We ran rev-vdW-DF2 on r2SCAN+rVV10 geometries on one Cl2 molecule in non-crystalline Si₄O₅N₂ (single-cell bottleneck in a ring containing 8 silicon, 4 nitrogen and 4 oxygen atoms, center-to-nearest-atom distance 1.91 Å in the pristine glass, closest approach 2.50 Å between Cl and O) (remark: not checked against measurements; a learned potential made the glass; for the intact gas, which may also react with the glass) and found that its permeation energy barrier ΔE_perm (top of the easiest pathway through the glass, with the free gas as zero) is 4.44 eV and its migration energy Em (deepest site to the peak of the lowest-barrier path across the glass) is 4.45 eV.
When one CH4 molecule in a-SiCN:H (39 at.% H, Si₃₆N₂₂C₂₈H₅₄) (bottleneck of one simulation box, ring composition Si12C5N7, nearest atom of the unperturbed glass 1.4 Å from the center, minimum guest–host separation r(H···H) = 1.85 Å) is calculated with r2SCAN on r2SCAN+rVV10 geometries (remark: not checked against measurements; the glass is a bond-switching model), the permeation energy barrier ΔE_perm (top of the easiest pathway through the glass, with the free gas as zero) is 2.08 eV and the migration energy Em (deepest site to the peak of the lowest-barrier path across the glass) is 2.19 eV.
When one CH4 molecule in hydrogenated amorphous silicon carbonitride (SiCN:H) with 21% H (modelled as Si46N32C26H28) (at one cell's bottleneck, in a ring of 10 Si, 4 C and 6 N atoms, centred 1.18 Å from the nearest atom of the undisturbed glass, closest contact H to H 1.65 Å) is calculated with r2SCAN on r2SCAN+rVV10 geometries (remark: not checked against measurements; the glass is a bond-switching model; for the intact gas, which may also react with the glass), the permeation energy barrier ΔE_perm (top of the easiest pathway through the glass, with the free gas as zero) is 3.21 eV and the migration energy Em (deepest site to the peak of the lowest-barrier path across the glass) is 2.67 eV.
We ran PBE0-D3(BJ) on r2SCAN+rVV10 geometries on one triplet O2 molecule in non-crystalline HfSiO₄ (bottleneck in one amorphous cell, ringed by 2 Hf, 6 Si and 8 O atoms, centred 1.45 Å from the closest atom of the unperturbed matrix, shortest contact d(O–O) = 2.42 Å) (remark: not checked against measurements; a learned potential made the glass; bonds of the glass change; the search can miss sites where the gas takes an electron or reacts) and found that its permeation energy barrier ΔE_perm (top of the easiest pathway through the glass, with the free gas as zero) is 0.98 eV and its migration energy Em (deepest site to the peak of the lowest-barrier path across the glass) is 1.22 eV.